Computed values

Sb2O2ClBr, sheet, +4.8% uniaxial strain in its plane, at right angles to a shortest lattice vector, other dimensions held by PBEsol -> harmonic average of the effective mass of holes over crystal directions 0.916 m_0, uniaxial membrane stress (negative in compression) 1.910 N/m
LiBiTi2O6 (No. 146), biaxial ε_∥ = -2%, (0001) plane by PBEsol (remark: doubtful) -> harmonic average of the effective mass of holes over crystal directions 1.917 m_0
K2TaNbO6 (R3m), -1.5% biaxial strain in the (0001) plane by LDA (remark: doubtful) -> harmonic average of the effective mass of holes over crystal directions 1.402 m_0
AsSbSe2Te (No. 160) by GLLB-SC (remark: doubtful: the k-points may have missed a band edge, or a crossing of bands) -> harmonic average of the effective mass of holes over crystal directions 0.116 m_0
ordered In0.5Al0.5N (No. 187), at 16 gigapascals by SCAN -> harmonic average of the effective mass of holes over crystal directions 0.587 m_0
SnZnO2 (No. 129) by PBEsol+D3(BJ) -> harmonic average of the effective mass of holes over crystal directions 0.643 m_0
YInGaN3 (No. 12), constrained to the YInAlN3 lattice by PBE -> harmonic average of the effective mass of holes over crystal directions 0.645 m_0
In4Si3O12 (No. 220) by LDA (remark: doubtful) -> harmonic average of the effective mass of holes over crystal directions 5.651 m_0
GaInO3 (No. 161) by optB88-vdW -> harmonic average of the effective mass of holes over crystal directions 1.585 m_0
ordered Ge0.5Si2.5N4 (No. 82), biaxial ε_∥ = +1.5%, (100) plane by r2SCAN (remark: doubtful) -> harmonic average of the effective mass of holes over crystal directions 1.373 m_0
MgZn2In2O6 (No. 160), biaxial ε_∥ = +0.8%, (0001) plane by PBE (remark: doubtful) -> harmonic average of the effective mass of holes over crystal directions 2.843 m_0
Pb3Sn2ZnS6 (No. 99) by r2SCAN -> harmonic average of the effective mass of holes over crystal directions 0.190 m_0
ScIn2GaO6 (R3) by PBEsol -> harmonic average of the effective mass of holes over crystal directions 1.972 m_0
ScInSi2O7 (No. 12) by PBEsol (remark: doubtful) -> harmonic average of the effective mass of holes over crystal directions 2.774 m_0
SnGeSi10 (No. 8) by GLLB-SC -> harmonic average of the effective mass of holes over crystal directions 0.227 m_0
gamma-TaNO, -0.8% [001] uniaxial strain by PBEsol -> harmonic average of the effective mass of holes over crystal directions 1.047 m_0, energy relative to the unstrained structure 0.795 meV/atom, uniaxial stress (tension positive) -2.233 GPa
GeZr2TiO8 (No. 12), constrained to the HfZr2TiO8 lattice by PBE -> harmonic average of the effective mass of holes over crystal directions 1.970 m_0
SnHfS4 (No. 156) by PBE+D3(BJ) -> harmonic average of the effective mass of holes over crystal directions 0.909 m_0
ordered MgTe0.25Se0.75 (No. 215) by PBEsol -> harmonic average of the effective mass of holes over crystal directions 0.462 m_0
defect chalcopyrite CdGa2Se4 by PBEsol -> harmonic average of the effective mass of holes over crystal directions 0.275 m_0
Pb8S2Se3Te3 (Pmm2), +2% uniaxial strain along [001] by PBE (remark: doubtful) -> harmonic average of the effective mass of holes over crystal directions 0.347 m_0
Pb3HfTi2O9 (Cmmm) by r2SCAN (remark: doubtful) -> harmonic average of the effective mass of holes over crystal directions 0.495 m_0
Li6SiMoO8 (No. 6), biaxial ε_∥ = -1.5%, (001) plane by PBE (remark: doubtful) -> harmonic average of the effective mass of holes over crystal directions 5.438 m_0
ordered Hg0.5Zn0.5S (No. 8), -1.5% [010] uniaxial strain by SCAN -> harmonic average of the effective mass of holes over crystal directions 0.286 m_0